First-principles data

Crystal & System & Functional & Remark & Result \\
\hline
TiSi2(131) surface step SiH2F(ad) → SiH2(ad) + F(ad) (Strukturbericht C54, Si/Ti-terminated, cell edges a < b < c) & - & rev-vdW-DF2 & not checked against measurements & surface reaction energy ΔE, each adsorbate in its own cell -0.58 eV \\
cubic Al3Zr & (111) single crystal, in-plane transport perpendicular to [10-1], fully diffuse surface scattering (p = 0) & r²SCAN + a Boltzmann size-effect model & not checked against measurements; its bulk resistivity comes from a calculation that missed its lab check & ρ_film (5 nm, 295 K) 18.2 μΩ-cm; ρ_film (10 nm, 295 K) 14.1 μΩ-cm; ρ_film (20 nm, 295 K) 11.9 μΩ-cm \\
SiO2/Si(001) stack & Si atom (bonded to 3 O at 1.62 to 1.64 Å and 1 Si at 2.42 Å; 1.3 Å into the amorphous SiO2 from the interface) in a stack & HSE06 & one small model of the interface & q_IAO(Si) in the ground state 1.47 e \\
single Cu atom on a free-standing 1H-MoS2 sheet one layer thick, with one S vacancy on its upper face, stretched 2% biaxially & binding site reached from above, in-plane periodic sheet, 80 atoms per cell excluding the adatom & r²SCAN+rVV10 & - & E_HOMO − E_vac (atom side) -5.35 eV; lowest unoccupied level relative to vacuum on the atom side -5.01 eV \\